r2SCAN run on RbLuSe2O8 [No. 147] finished: per-atom electron population of the occupied Se(4p) states = 1.4, centroid of the occupied Se 4p PDOS (E_VBM = 0) = -5.16 eV, per-atom electron population of the occupied O(2p) states = 4.9, centroid of the occupied O 2p PDOS (E_VBM = 0) = -1.94 eV
r2SCAN+rVV10 run on IrInSe3 [No. 12] finished: per-atom electron population of the occupied In(5s) states = 1.1, centroid of the occupied In 5s PDOS (E_VBM = 0) = -5.63 eV, per-atom electron population of the occupied In(5p) states = 1.5, per-atom electron population of the occupied Ir(5d) states = 7.7, centroid of the occupied Ir 5d PDOS (E_VBM = 0) = -2.73 eV, per-atom electron population of the occupied Se(4p) states = 4.4
r2SCAN run on HfZr2In3 [Cmmm] finished: per-atom electron population of the occupied In(5p) states = 2.3, normalized first moment of the occupied In 5p projected density of states about EF = -2.92 eV
r2SCAN+rVV10 run on C6H22N2O6P2 [No. 14] finished: per-atom electron population of the occupied C(2p) states = 3.1, centroid of the occupied C 2p PDOS (E_VBM = 0) = -3.58 eV, per-atom electron population of the occupied H(1s) states = 0.7, centroid of the occupied H 1s PDOS (E_VBM = 0) = -4.54 eV, per-atom electron population of the occupied P(3p) states = 1.5, centroid of the occupied P 3p PDOS (E_VBM = 0) = -4.76 eV